Crystal  Space group  System  Theory  κ_L along a [W/m·K]  Lattice thermal conductivity along the b axis [W/m·K]  c-axis lattice thermal conductivity [W/m·K]
rhombohedral NbBa3KO6  R-3c, rhombohedral  evaluated at temperature T = 600 K  DFT-r2SCAN  1.5  1.5  1.6